Within DFT (r2SCAN), Ag1 In5 La6 (No. 65) is found to have a calculated band gap of 0.00 eV.

Within HSE12, the (110) surface of Bi2Ge2O7 (C2/m) (17.0 Å film) is found to have a calculated band gap of 3.79 eV.

The (110) face of Al3 Ni2 Pd1 (No. 123) (10.3-Å-thick slab) was studied in hybrid DFT (HSE06), where its calculated band gap equals 0.00 eV.

Within HISS, a thin (10-10)-oriented layer of B6 Nb2 Y1 (~14 Å thick ({11-20} of the parent hexagonal lattice), outermost Nb replaced by Cr) is found to have a calculated band gap of 0.00 eV.